DFT results

Crystal, Space group, Case, Method, Remark, Result
Al₂CTe, R3m, -, PET-OMat-S (machine-learned potential), -, lowest optical phonon at the zone centre (negative if imaginary) 106.0 cm⁻¹
HgCd3S2Te2, P3m1, -, PET-OMat-S (machine-learned potential), without LO-TO splitting, top optical phonon 264 cm-1
ordered Si₀.₅Ge₂.₅N₄, I-4, +1% (001) biaxial strain, r2SCAN, -, mean electron mass 0.24 m_e
Ti3CN2, P-3m1, +0.5% biaxial strain in the (0001) plane, PBE, without LO-TO splitting, top optical phonon 636 cm-1